First-principles data

Within hybrid DFT (HSE06), N2SrZr (#122) (at a pressure of 1.5 GPa) is found to have a calculated E_gap of 3.27 eV.